Simulation summary

HSE06 with spin–orbit coupling predicts that CdTe/ZnTe on Zn0.5Cd0.5Te(001) has a conduction-band edge of ZnTe above that of CdTe of 0.504 eV, a valence-band edge of CdTe above that of ZnTe of -0.0161 eV, a calculated energy gap of CdTe of 1.22 eV and a calculated energy gap of ZnTe of 1.71 eV. In the lab, the interface of ZnTe with CdTe shows a valence band offset of 0.1 eV (in size, approximate; two reports disagree on sign). a dielectric-dependent hybrid with spin–orbit coupling gives β-Ga1.5Al0.5O3/β-Al1.5In0.25Ga0.25O3, strained to β-AlGaO3 (001) a conduction-band edge of β-Al1.5In0.25Ga0.25O3 above that of β-Ga1.5Al0.5O3 of 0.461 eV, a calculated energy gap of β-Ga1.5Al0.5O3 of 5.66 eV and a calculated energy gap of β-Al1.5In0.25Ga0.25O3 of 6.37 eV. HSE06 with spin–orbit coupling predicts that InP/Al0.4375Ga0.5625As0.0625Sb0.9375, strained to InP (001) has a conduction-band edge of Al0.4375Ga0.5625As0.0625Sb0.9375 above that of InP of 0.624 eV, a valence-band edge of InP above that of Al0.4375Ga0.5625As0.0625Sb0.9375 of -1.08 eV, a calculated energy gap of InP of 1.38 eV and a calculated energy gap of Al0.4375Ga0.5625As0.0625Sb0.9375 of 0.933 eV. HSE06 with spin–orbit coupling predicts that In0.5Ga0.5As/In0.9375Ga0.0625As0.75P0.25 on InP(001) has a conduction-band edge of In0.9375Ga0.0625As0.75P0.25 above that of In0.5Ga0.5As of -0.0598 eV, a valence-band edge of In0.5Ga0.5As above that of In0.9375Ga0.0625As0.75P0.25 of -0.00217 eV, a calculated energy gap of In0.5Ga0.5As of 0.652 eV and a calculated energy gap of In0.9375Ga0.0625As0.75P0.25 of 0.590 eV.